Computed values

Q: What does RPBE//r2SCAN+rVV10 give for the reaction PH3(g) → PH2* + H* (dissociative adsorption) at two neighbouring atoms of a step's edge (bare Si and bare Si) on otherwise H-covered Si(001)-2×1 with unrebonded SB steps (4.73 nm² cell) (remark: r2SCAN+rVV10 missed its lab check on barriers; a spin crossing wasn't calculated)?
A: The activation energy with respect to the adsorbed reactant is 0.09 eV, the transition-state energy relative to the separated reactants is -0.27 eV and the reverse activation energy is 1.57 eV.

Task: estimate the HSE06-D3(BJ)//r2SCAN+rVV10 result for the etch step (*O)2SiF2 + CF4(g) → (*O)SiF3 + *OCF3 (CF4 breaking the Si-O back bond) on α-quartz SiO2(0001) with a geminal silanol density of 9.7 nm⁻² (periodic slab with a lateral area of 1.44 nm²) (remark: r2SCAN+rVV10 missed its lab check on barriers; a lower path may exist).
Answer: reaction barrier measured from the adsorbed initial state 4.64 eV, transition-state energy relative to the separated reactants 4.53 eV, reverse activation energy 2.42 eV and effective barrier (largest energy rise from an earlier to a later state along the pathway) 4.64 eV